Simulation summary

r²SCAN predicts that the (001) surface of Zr3AlN in Cmcm (Zr termination above N and, on the other side, ZrAl termination above Zr) has a surface energy averaged over both terminations of 1.98 J/m^2 and a mean direction-averaged surface stress (tensile positive) of 2.9 N/m. r2SCAN+rVV10 gives the (0001) surface of ordered Hg0.5Cd0.5Te0.5Se0.5 in R3m (Te termination above Hg) a work function φ of 5.78 eV. r2SCAN with HSE06 band edges predicts that aluminum on the sulfur site (Al_S) in strontium thioaluminate in Fddd (32h site at (0.0, 0.25, 0.67)) (remark: further charges may be stable) has a trap level E_t − E_v (3+/+) of 1.90 eV, a trap depth E_c − E_t (3+/+) of 2.91 eV, a trap level E_t − E_v (+/0) of 2.50 eV, a trap depth E_c − E_t (+/0) of 2.31 eV, a trap level E_t − E_v (0/2-) of 3.72 eV and a trap depth E_c − E_t (0/2-) of 1.10 eV. r2SCAN+rVV10 with HSE06 band edges predicts that iodine on the selenium site (I_Se) in Rb4Th2(P2Se6)3 in P-1 (Wyck. 2i, x/a = 0.27, y/b = 0.03, z/c = 0.98) (remark: further charges may be stable) has a trap level E_t − E_v (+/-) of 1.22 eV and a trap depth E_c − E_t (+/-) of 1.11 eV.